formula, symmetry, system, method, remark, result
CuGeSiP3, Cm, "(010) surface, 5.6 Å film", DFT (PBEsol), -, density of states within about 0.2 eV of the Fermi energy 0.362 states/eV per atom
ZrGe2N4, "Cc, monoclinic", "In on the Zr site (InZr), with 25% indium", r2SCAN meta-GGA, doubtful, calculated largest energy gap near the Fermi level 0.927 eV
Zr2PtNi2, P4/mbm, "Pd substituting for Pt, 1 in 6", r2SCAN meta-GGA, -, density of states within about 0.4 eV of the Fermi energy 0.640 states/eV per atom
V5S4, "I4/m, tetragonal", "(101) facet, 8.8 Å thin film", r2SCAN+D3(BJ)-ATM, -, surface energy γ 1.93 J/m^2